Compound & Symmetry & Case & Method & Result \\
\hline
NbCO$_4$ & Cmm2 & - & PBE, of the electrons alone, at long wavelengths & refractive index 1.960; birefringence 0.178 \\
LiGaCl$_4$ (lithium tetrachlorogallate) & P2$_1$/c & gap: G0W0 & the Bethe-Salpeter equation (on r2SCAN's bands, from G0W0's gap) & theoretical first bright exciton energy (based on the G0W0 gap) 6.34 eV \\
W$_2$KrS$_4$ & P$\bar{6}$m2 & - & r2SCAN+rVV10 & net spin moment 0.00 μB/atom \\
Ra$_2$AuSb & Fm$\bar{3}$m & - & DFT (r2SCAN) & cell volume per atom 38.1 Å^3/atom \\